Simulation summary

| crystal | symmetry | system | method | remark | result |
|---|---|---|---|---|---|
| In2Ga3As5 | Cm | neutral In vacancy, 30-atom cell, from the pure elements | mBEEF | doubtful: it includes the strain energy of another functional's geometry | defect formation enthalpy ΔHf 3.68 eV |
| ScTiCu4Al2 | P4/mmm | neutral Sc vacancy, 32-atom cell, from the pure elements | rev-vdW-DF2 | doubtful: it includes the strain energy of another functional's geometry | defect formation enthalpy ΔHf 2.63 eV |
| NbTi₂C₃ | P3̄m1 | neutral point defect V(Ti), 24-atom cell | DFT-PBEsol | - | N(E) within ~0.4 eV of EF 0.317 states/eV per atom |
| Y₄CSn₂ | I4/mmm | neutral point defect V(C), 35-atom cell | DFT-r2SCAN | doubtful: the moment doesn't fit the electron count, so bands are partly filled on this k-mesh | total spin moment per cell 1.153 μ_B; largest single-site spin moment (m_max) 0.073 μ_B |
| Pd2Ni12Ge7 | P-6 | neutral Ge vacancy (site 1 of 3), 42-atom cell | DFT-r2SCAN | - | N(E) within ~0.4 eV of EF 0.553 states/eV per atom |
| Zr₂TiGeO₈ | P2 | point defect Sb(Ge), 1 in 4 | DFT-HSE06 | - | calculated largest eigenvalue gap in the neighborhood of the Fermi level 3.485 eV; calculated E_LUMO − E_HOMO 0.935 eV; total spin moment per cell 1 μ_B; largest single-site spin moment (m_max) 0.161 μ_B |
| LuCuZnAs₂ (112̄0) surface | P3m1 | 8.1 Å film | DFT-r2SCAN | - | ⟨dNN⟩ 2.498 Å; film thickness (nucleus to nucleus) 6.516 Å; shortest interatomic distance d_min 2.389 Å |
| Pd₃Au₂Al | Cmmm | - | DFT (LDA) | doubtful: it includes the strain energy of another functional's geometry | formation energy -0.44 eV atom⁻¹ |
| MoPt₅ (101̄0) surface | P6̄2m | 4.1 Å film | PBEsol+DMFT | - | largest screened d-shell local moment in the paramagnetic phase 0.470 μ_B; largest instantaneous d-shell magnetic moment 1.893 μ_B; quasiparticle mass enhancement 1.096 |
| Ga₂AlNAs₂ | P3m1 | - | r2SCAN-L | doubtful: it includes the strain energy of another functional's geometry | formation energy -0.27 eV atom⁻¹ |
| C15 NbCo₂ | - | point defect Lu(Nb), 1 in 8 | DFT-HSE06 | doubtful: the cells may be in different spin or electronic states, so their differences needn't come from the stated change | N(E) within ~0.4 eV of EF 0.570 states/eV per atom; total spin moment per cell 27.58 μ_B |
| Hf₂ZrCo₃ | P4/mmm | - | DFT-r2SCAN | - | N(E) within ~0.4 eV of EF 0.494 states/eV per atom; spin polarisation in the vicinity of the Fermi level 62.66 %; largest single-site spin moment (m_max) 1.443 μ_B |
| HfZrNb₄Al₈ | P4/mmm | - | DFT (LDA) | doubtful: it includes the strain energy of another functional's geometry | formation energy -0.38 eV atom⁻¹ |
| MgCd₃Zn₂Se₆ | Cm | point defect As(Se) (site 4 of 6), 1 in 18 | DFT-r2SCAN | - | unit-cell edge length a 15.67 Å; b-axis length 4.169 Å; lattice constant c 10.05 Å; mean dopant-site bond length (CN = 4) 2.576 Å; volume change per atom -0.147 % |
| Pt₅Au | P4/mmm | point defect Ga(Pt) (site 3 of 3), 1 in 20 | MS0 | doubtful: it includes the strain energy of another functional's geometry | energy of substitution -1.93 eV |
| SrCu₃O₄ | P4/mmm | neutral point defect V(O), 32-atom cell | DFT-HSE06 | doubtful: the run may have ended in a false, metastable or unconverged electronic or spin state | N(E) within ~0.4 eV of EF 0.102 states/eV per atom; spin polarisation in the vicinity of the Fermi level -24.20 %; total spin moment per cell 4.4 μ_B; largest single-site spin moment (m_max) 0.729 μ_B |
| M'-type gadolinium tantalate | - | point defect Ge(Ta), 1 in 4 | r2SCAN+SOC | - | total spin moment per cell 26.9 μ_B; largest single-site spin moment (m_max) 6.725 μ_B; maximum absolute m_orb over all atomic sites 0.013 μ_B |
| Pd₃Te₈ | R3̄ | - | DFT (LDA) | - | N(E) within ~0.4 eV of EF 0.529 states/eV per atom |
| La6In2N | Fm-3m | (111) surface, 17.5 Å film | DFT-r2SCAN | - | ⟨dNN⟩ 2.749 Å; film thickness (nucleus to nucleus) 14.87 Å; shortest interatomic distance d_min 2.503 Å |
| PdNiGe | P4/nmm | point defect Sn(Ge), 1 in 8 | DFT-r2SCAN | - | unit-cell edge length a 3.633 Å; lattice constant c 6.273 Å; mean dopant-site bond length (CN = 9) 2.614 Å; volume change per atom 2.255 % |
| BaIr | P63/mmc | - | DFT-PBEsol | - | cell volume per atom 36.0 Å^3/atom |
| Tl₂MnSnCl₆ | R3̄ | - | DFT-HSE06 | not the ground state | hole conductivity effective mass (directional harmonic mean) 0.513 m_e; largest single-site spin moment (m_max) 4.556 μ_B |
| Ga2Al2AsSb3 | Cm | (010) surface, 10.7 Å film | DFT-PBEsol | - | surface energy γ 0.61 J m-2 |
| WNi2 | Immm | - | r2SCAN+rVV10 | - | N(E) within ~0.4 eV of EF 0.567 states/eV per atom |